Simulation summary

- ScF3(100) at its fivefold site, ligand transfer F* + SiHCl(CH3)2 → Cl* + SiHF(CH3)2, which hands Cl to a top Sc atom (originally bonded to 5 F), surface area of 1.62 nm² per cell: r2SCAN+rVV10 interatomic Cl-Sc distance in the activated complex (bond made by the reaction) 2.51 Å, interatomic Si-F distance in the activated complex (bond made by the reaction) 1.87 Å, interatomic Si-Cl distance in the activated complex (bond cleaved by the reaction) 2.48 Å, lower bound for the TS imaginary mode (magnitude) 110 cm⁻¹